- CoNiAl₂(001) surface (P2₁, No. 4), 13.7 Å slab: PBE (remark: doubtful: it includes the strain energy of another functional's geometry) γ_surf 2.44 J/m²
- C54-titanium disilicide(010) surface, 6.2 Å slab: LDA γ_surf 2.25 J/m²
- iron arsenic sulfide(001) surface (P2₁/c, No. 14), 5.3 Å slab: PBE (remark: doubtful) γ_surf 0.94 J/m²
- YFe2B2 (I4/mmm), (100) surface, 3.6 Å film: PET-OMat-S (machine-learned potential) γ_surf 2.17 J/m²
- Pb₅S₃SeTe(112̄0) surface (R3m, No. 160), 8.6 Å slab: PBEsol γ_surf 0.34 J/m²
- NiSiAs(110) surface (F4̄3m, No. 216), 5.9 Å slab: PET-OMat-S (machine-learned potential) γ_surf 0.67 J/m²
- BeZnSe₂(110) surface (I4̄2d, No. 122), 5.8 Å slab: PBE γ_surf 0.41 J/m²
- WSiGe(010) surface (Pmmn, No. 59), 4.0 Å slab: r2SCAN γ_surf 2.00 J/m²
- NiFe(001) surface (Pmma, No. 51), 17.2 Å slab: PBEsol γ_surf 2.43 J/m²
- Al2NP (P3m1), (11-20) surface, 5.2 Å film: MACE-MPA-0+D3(BJ) (machine-learned potential) γ_surf 1.16 J/m²
- SnSSe(110) surface (Imma, No. 74), 5.3 Å slab: PET-MAD-S 1.6 (machine-learned potential) γ_surf 0.33 J/m²
- HfZr₂N₃(110) surface (I4/mmm, No. 139), 9.2 Å slab: PET-OMAD-S (machine-learned potential) γ_surf 1.42 J/m²
- NiO (Fm-3m), (001) surface, 8.2 Å film: PBEsol (remark: doubtful) γ_surf 0.52 J/m²
- CuPt-ordered Al₀.₅Ga₀.₅As(112̄0) surface, 8.1 Å slab: PBE γ_surf 0.63 J/m²
- ordered Hf₀.₅Zr₀.₅N(112̄0) surface (P6̄m2, No. 187), 9.4 Å slab: PBE (remark: doubtful: it includes the strain energy of another functional's geometry) γ_surf 2.72 J/m²
- rock salt lutetium bismuthide(001) surface, 18.4 Å slab: vdW-DF-cx γ_surf 0.73 J/m²
- ordered Ga₀.₅Al₀.₅(100) surface (Aem2, No. 39), 18.3 Å slab: PET-OMat-S (machine-learned potential) γ_surf 0.62 J/m²
- CaGaGeH(112̄0) surface (P3m1, No. 156), 6.2 Å slab: PBE γ_surf 0.74 J/m²
- Mn₃Sn(0001) surface (P6₃/mmc, No. 194), 4.2 Å slab: r2SCAN (remark: doubtful: it includes the strain energy of another functional's geometry) γ_surf 0.83 J/m²
- CoNiGeSi(010) surface (Pmn2₁, No. 31), 5.3 Å slab: r2SCAN γ_surf 2.25 J/m²
- beta-TaNO (P21/c), (001) surface, 7.6 Å film: PBE (remark: doubtful: it includes the strain energy of another functional's geometry) γ_surf 1.47 J/m²
- MoAl₂(010) surface (Cmmm, No. 65), 12.1 Å slab: SevenNet-l3i5 (machine-learned potential) γ_surf 2.00 J/m²
- CoCrSi₂(001) surface (P2₁, No. 4), 9.0 Å slab: PET-OMat-S (machine-learned potential) γ_surf 2.11 J/m²
- SnGe₂Te₃(010) surface (Cm, No. 8), 6.5 Å slab: PBE γ_surf 0.31 J/m²
- chalcopyrite CaGeN₂(110) surface, 5.7 Å slab: PBEsol γ_surf 1.41 J/m²
- beta-Sn (I41/amd), (110) surface, 4.1 Å film: RPBE γ_surf 0.32 J/m² [experiment: Sn (I41/amd): mean surface energy = 0.685 J/m² (solid-vapour, at the melting point)]
- Ta₂Mo₂CN(100) surface (I4̄m2, No. 119), 4.3 Å slab: PBE (remark: doubtful: it includes the strain energy of another functional's geometry) γ_surf 2.13 J/m²
- Pt2Mo-type VNi₂(010) surface, 8.9 Å slab: PBE γ_surf 2.87 J/m²
- triiron silicide(110) surface (Fm3̄m, No. 225), 7.9 Å slab: PBEsol (remark: doubtful: it includes the strain energy of another functional's geometry) γ_surf 2.65 J/m²
- FeCoNi (I4mm), (100) surface, 5.0 Å film: LDA (remark: doubtful: it includes the strain energy of another functional's geometry) γ_surf 3.27 J/m²
- hcp Cu (P63/mmc), (0001) surface, 8.3 Å film: MACE-MPA-0 (machine-learned potential) γ_surf 1.21 J/m² [experiment: Cu (Fm-3m): mean surface energy = 1.67 J/m²]
- ilmenite cadmium metastannate(112̄0) surface, 11.0 Å slab: PBEsol γ_surf 1.21 J/m²